Bi₂Sn₂NaK [P4mm, tetragonal] by DFT-PBEsol => volume 36 Å3/atom
ZnCs₂F₅ [P4/mmm, tetragonal], +1% biaxial strain in the (001) plane by DFT-PBEsol => volume 21 Å3/atom